When the FeIr₄Rh₃(010) surface (space group C2/m, No. 12) (d_slab = 6.7 Å) is calculated with r²SCAN (remark: doubtful), the net magnetic moment μ is 0.3 Bohr magnetons per atom.

We ran HISS on a thin (010)-oriented layer of Sc₂Ni₂Zn (roughly 8 angstroms thick, using the ordered phase's crystallographic axes, outermost nickel atoms replaced by platinum) and found that its net magnetic moment μ is 0.1 Bohr magnetons per atom.

When a thin (001)-oriented layer of Pd₄Au₃ (≈10-Å-thick layer, film plane {110} in the underlying cubic frame, outermost Pd exchanged for Ni) is calculated with PBEsol, the net magnetic moment μ is 0.2 Bohr magnetons per atom.

We ran r²SCAN on a 2D slab of HfZrV₂Se₈ (space group C2/m, No. 12) (layer number N = 1) and found that its net magnetic moment μ is 0.2 Bohr magnetons per atom.